{"compound": "In4 cluster adsorbed on the bare TiN(111) surface with Ti termination", "system": "lowest form found, unreacted with the surface", "method": "RPBE", "remark": "the same calculation in r2SCAN+rVV10 missed its lab check; a larger cell may hold a lower, longer shape; the program warned about an electronic state; the slab's magnetism may be an artefact", "cluster binding energy per atom vs. separated adatoms on the surface (positive = bound) [eV]": 0.21, "E_detach (one atom to an isolated adatom) [eV]": 0.40}